DFT results

According to r2SCAN meta-GGA, Cu₂InVS₄ (space group No. 3) has a formation enthalpy of -0.67 eV/atom.

At the r2SCAN meta-GGA level, ThSiS (space group No. 139) shows a crystallographic density Dx of 7.37 g cm⁻³, an energy above the convex hull of competing phases of -32 meV atom⁻¹, a cohesion energy of 6.02 eV/atom and a density of states at the Fermi energy of 0.16 per eV per atom. In experiments on ThSiS (tetragonal, P4/nmm), the density is 7.42 g/cm³ (powder, calculated from X-ray cell).

According to r2SCANh, RbKNb₂O₆ (space group No. 8) has a net spin moment of 0.00 μ_B/atom.

At the r2SCAN meta-GGA level, AgRhF₆ (space group No. 2) shows a V/N of 13.5 Å³ per atom.